{"compound": "non-crystalline InGaZnO₄ formed by cooling at 3 kelvin per picosecond", "system": "O atom (bonded to 1 In, 1 Ga and 1 Zn; 2.88 Å from the defect) at an O vacancy (charge 0; the missing O was bonded to 1 In, 1 Ga and 2 Zn; nearest metals Zn at 1.7 Å, Ga at 1.8 Å, Zn at 2.3 Å, In at 2.4 Å and Zn at 2.9 Å)", "method": "LAK on r2SCAN geometries", "remark": "such values missed their lab check; a learned potential made the glass; the sign means little, as η is near 1", "¹⁷O NMR quadrupolar coupling parameter C_Q [MHz]": 4.10}